Calculations on O interstitial at the asymmetric Σ27 (1 -4 1)/(-11 -4 5) grain boundary in bcc Mo (θ = 35.4°) (87 sites prescreened with a machine-learned potential, this one at rank 1 from the most stable, 0.79 solute atoms per square nanometre) with r²SCAN (remark: the solute changed the boundary's structure) yield a closest O-Mo approach of 2.07 Å, a Bader charge qB of the O impurity of -1.25 e and a Voronoi polyhedron volume of the O impurity of 11.6 Å3.